Computed values

1. CuSn4S8 (F-43m): DFT-r2SCAN computed electronic band gap 0.00 eV